Calculated properties

Within rev-vdW-DF2, AlHCp adsorbed on Al/Ir-terminated IrAl(110) is found to have a r(Al–H) within the adsorbate of 1.59 Å.
AlH(acetylacetonate) adsorbed on Al/Ni-terminated NiAl(110) (acac: acetylacetonate) was studied in rev-vdW-DF2, where its r(Al–H) within the adsorbate equals 1.81 Å.